DFT results

The reaction Ge2H6(g) → Ge2H5* + H* (dissociative adsorption) at the two atoms of the upper terrace's last dimer (bare Si and bare Si) on otherwise hydrogen-terminated Si(001) 2x1 surface with rebonded SB-type steps (surface supercell of 4.73 nm²) was studied in transition-state theory on rev-vdW-DF2//r²SCAN+rVV10 (remark: r2SCAN+rVV10 missed its lab check on barriers), where its log10 of the rate of crossing the barrier in s⁻¹ (from the gas at 1 Torr, per free site, 400 °C) equals 2.4, its log10 of the rate of crossing the barrier in s⁻¹ (from the gas at 1 Torr, per free site, 600 °C) equals 2.1, its log10 of the rate of crossing the barrier in s⁻¹ (from the gas at 1 Torr, per free site, 800 °C) equals 2.0, its log10 of the rate of crossing the barrier in s⁻¹ (from the gas at 1 Torr, per free site, 1000 °C) equals 2.0, its log10 of the rate constant of crossing the barrier in s⁻¹ (from the adsorbed state, 400 °C) equals 10.9 and its log10 of the rate constant of crossing the barrier in s⁻¹ (from the adsorbed state, 600 °C) equals 11.2.
The etch step (*O)SiF3 + HCl(g) → *OH + SiClF3(g) (HCl breaking the last Si-O back bond; once the site has reacted with 3 HF) on α-quartz SiO2(0001), fully dehydroxylated, Si–O–Si bridged (in-plane cell area of 1.44 nm²) was studied in transition-state theory on r²SCAN+rVV10 (remark: this method missed its lab check on barriers), where its log10 of the rate of crossing the barrier in s⁻¹ (from the gas at 1 Torr, per free site, 25 °C) equals -16.1, its log10 of the rate of crossing the barrier in s⁻¹ (from the gas at 1 Torr, per free site, 250 °C) equals -8.3, its log10 of the rate of crossing the barrier in s⁻¹ (from the gas at 1 Torr, per free site, 600 °C) equals -4.1, its log10 of the rate constant of crossing the barrier in s⁻¹ (from the adsorbed state, 25 °C) equals -10.6 and its log10 of the rate constant of crossing the barrier in s⁻¹ (from the adsorbed state, 250 °C) equals -1.4.
Within transition-state theory on HSE06-D3(BJ)//r²SCAN+rVV10, the reaction Ge-H* + WF6 → Ge-WF5* + HF (ligand exchange on a hydrogen-ended surface) on Ge(111) with one H atom bonded to every first-layer Ge atom (surface supercell of 1.25 nm²) (remark: not checked against measurements) is found to have a log10 of the rate of crossing the barrier in s⁻¹ (from the gas at 1 Torr, per free site, 100 °C) of -16.7, a log10 of the rate of crossing the barrier in s⁻¹ (from the gas at 1 Torr, per free site, 200 °C) of -12.8, a log10 of the rate of crossing the barrier in s⁻¹ (from the gas at 1 Torr, per free site, 300 °C) of -10.3 and a log10 of the rate of crossing the barrier in s⁻¹ (from the gas at 1 Torr, per free site, 400 °C) of -8.4.